Calculated properties

- MoTcZn (P4/nmm), without spin polarization: r2SCAN meta-GGA ρ 9.85 g cm⁻³, cohesion energy 4.40 eV/atom, density of states at the Fermi level 0.841 per eV per atom
- BiF3 (Fm-3m): r2SCAN meta-GGA ρ 9.49 g cm⁻³, formation energy with respect to competing phases 224 meV per atom, cohesion energy 3.62 eV/atom; vs expt.: density 8.3 g/cm³ (cubic, 298 K); BiF3 (phase not stated): cohesive energy 3.47 eV per atom (heats of formation)
- Hg4As2ICl (Pmma): r2SCAN+D4 ρ 7.16 g cm⁻³, formation energy with respect to competing phases 31 meV per atom
- CaMg4Pd (Cmcm): r2SCAN meta-GGA ρ 2.86 g cm⁻³, cohesion energy 2.48 eV/atom, density of states at the Fermi level 0.496 per eV per atom